compound & symmetry & theory & B$_{0}$ [GPa] \\
\hline
Al$_{2}$YLaO$_{6}$ & P2$_{1}$/m & DFT-r2SCAN & 198 \\